We ran DFT (LDA) on ordered W0.25Mo0.75Te2 [P-6m2, no. 187] (uniaxial [11-20] strain of -1%) and found that its cell volume per atom is 24.2 Å³/atom.
When EuPtAlGe2 [Imm2] is calculated with DFT-PBEsol, the cell volume per atom is 19.4 Å³/atom.
When FeCo2Ni [P4/mmm, no. 123] (uniaxial [100] strain of -2%) is calculated with DFT-PBE, the electronic DOS in a window of about ±0.2 eV centered on the Fermi energy is 0.907 states/eV per atom, the spin polarization near the Fermi level is -47.35 % and the largest local magnetic moment (spin contribution) is 2.519 Bohr magnetons.
We ran PET-OMAD-S+D3(BJ) (machine-learned potential) on ordered AlP0.75As0.25 [Amm2, no. 38] (uniaxial [010] strain of +1.2%) and found that its cell volume per atom is 20.6 Å³/atom.
When HgMg3S2Se2 [Pmm2, no. 25] is calculated with PET-MAD-S 1.6+D3(BJ) (machine-learned potential), the incompressibility is 53 GPa.
We ran PBE+U on CsSr2V3O10 [P4/mmm, no. 123] and found that its largest local magnetic moment (spin contribution) is 0.000 Bohr magnetons.
We ran DFT-r2SCAN on TiO2(B) and found that its Debye characteristic temperature from elastic data is 625.1 K. In experiments on TiO2 (rutile, P42/mnm), the Debye temperature is 740 K (298 K, calorimetric, heat capacity).
We ran LAK on TiWAl [Fmm2, no. 42] (uniaxial [010] strain of -0.8%) and found that its electronic DOS in a window of about ±0.2 eV centered on the Fermi energy is 0.728 states/eV per atom.
When BN [P-6m2, no. 187] ((0001)-plane biaxial strain: +2%) is calculated with r2SCAN+rVV10, the E_strain is 23.22 meV per atom and the average in-plane normal stress (+ tensile, − compressive) is 20.73 GPa.
We ran DFT-PBEsol on Ge4S5Se2Te [Cm, no. 8] (keeping the Sn4S5Se2Te lattice) and found that its calculated band gap Eg is 0.00 eV.
We ran PBE+U on K2CrO3 [Cmce] and found that its a-axis lattice constant is 5.797 Å, its b is 11.55 Å and its unit-cell parameter c is 12.88 Å.
When HfCoNiSi2 [I-4m2, no. 119] ((110)-plane biaxial strain: +2.4%) is calculated with PET-OMat-S (machine-learned potential), the cell volume per atom is 13.9 Å³/atom.
When Pb2ZrTiO6 [Pmm2] (-1% biaxial strain in the (001) plane) is calculated with DFT-r2SCAN (remark: without LO-TO splitting), the highest phonon wavenumber at q = 0 (without LO–TO splitting) is 741 cm⁻¹.
When Mn [Fmmm, no. 69] is calculated with DFT-PBE, the a-axis lattice constant is 2.764 Å, the b is 3.996 Å, the unit-cell parameter c is 4.071 Å, the mass density is 8.116 g/cm3, the nearest-neighbor distance averaged over all atoms is 2.429 Å and the d_min(Mn–first shell) is 2.429 Å. Experimentally, Mn (α, I-43m) has a density of 7.43 g/cm³ (298 K).
When In8WSSe6 [P3m1, no. 156] (at p = 1 GPa) is calculated with DFT-r2SCAN, the electronic DOS in a window of about ±0.4 eV centered on the Fermi energy is 0.233 states/eV per atom.
We ran vdW-DF on TiCuSb [P63/mmc, no. 194] (keeping the TiCuBi lattice) and found that its magnetization M is 0.35 μB/atom.
We ran SevenNet-l3i5 (machine-learned potential) on AuCu2Pt [F-43m, no. 216] and found that its cell volume per atom is 14.8 Å³/atom.
We ran PBE+D3(BJ) on wurtzite-derived β-CuGaO2 and found that its formation enthalpy is -1.18 eV/atom.
We ran optB88-vdW on 1T-NbSe2 and found that its formation enthalpy is -0.84 eV/atom.
When SnSi6C7 [R3m, no. 160] (at p = 4 GPa) is calculated with GFN1-xTB (tight binding), the effective mass of electrons is 0.75 m0.
We ran DFT (LDA) on Ga3Sb2P5 [Cm, no. 8] (keeping the Ga3Al2P5 lattice) (remark: doubtful: a control may not isolate what it is meant to, or may not be quite as described) and found that its electronic DOS in a window of about ±0.2 eV centered on the Fermi energy is 0.135 states/eV per atom.
We ran rev-vdW-DF2 on ordered MoS0.75Te1.25 [Pm, no. 6] and found that its formation enthalpy is -0.44 eV/atom.
When Cd3BiO8 [R-3m, no. 166] is calculated with MACE-MPA-0 (machine-learned potential), the cell volume per atom is 18.8 Å³/atom.
We ran MACE-MPA-0 (machine-learned potential) on Ga7P6As [Imm2, no. 44] and found that its incompressibility is 79 GPa.
We ran B3LYP on BaSrHfTiO6 [Pmm2, no. 25] ((001)-plane biaxial strain: -4.5%) and found that its calculated direct gap Eg,dir is 4.838 eV.
When a sheet of GaS is calculated with optB88-vdW (remark: without LO-TO splitting), the highest phonon wavenumber at q = 0 (without LO–TO splitting) is 355 cm⁻¹.
When HfZrO4 [P-4m2] (at 9 GPa) is calculated with vdW-DF, the calculated direct gap Eg,dir is 4.270 eV.
We ran PBE+D3(BJ) on Ta4WS8 [P-3m1] and found that its formation enthalpy is -1.01 eV/atom.
When Ho2Mn12GaGe11 [P6mm, no. 183] is calculated with DFT-PBE, the cell volume per atom is 14.5 Å³/atom.
We ran PBE+D3(BJ) on H2CdO2 [P-3m1, no. 164] ((0001)-plane biaxial strain: -1%) and found that its E_strain is 1.019 meV per atom and its average in-plane normal stress (+ tensile, − compressive) is -1.470 GPa.
When Pt3RhAl4 [R3, no. 146] is calculated with TPSS, the cell volume per atom is 14.5 Å³/atom.
When Si8C5Ge3 [Pm, no. 6] (at p = 10 GPa) is calculated with DFT-PBE, the electronic DOS in a window of about ±0.4 eV centered on the Fermi energy is 0.180 states/eV per atom.